RPBE run on Ti diffusion along the coincidence interface of Cu(111) with Ti-terminated TiN(111), matched at 4:3 surface cells, rotated by 30°, TiN strained by -2.4% and -2.4% (remark: the same calculation in r2SCAN missed its lab check; an idealized interface) finished: relative energy of substitutional Ti, referenced to the most stable Ti state there = 0.00 eV, energy of the Ti_Cu–V_Cu pair relative to the most stable Ti state there = 0.84 eV
GGA-PBEsol run on Ti diffusion along the (10-12)[1-210] symmetric tilt grain boundary in hcp Ru (remark: the same calculation in r2SCAN missed its lab check) finished: relative energy of substitutional Ti, referenced to the most stable Ti state there = 0.00 eV, energy of the Ti_Ru–V_Ru pair relative to the most stable Ti state there = 1.57 eV, relative energy of the Ti interstitial or interstitialcy, referenced to the most stable Ti state there = 4.03 eV